Simulation summary

Li10B2N5 (Immm) | r²SCAN | density: 1.48 g/cm³ | energy above competing phases: 74 meV/atom | cohesive energy: 3.77 eV/atom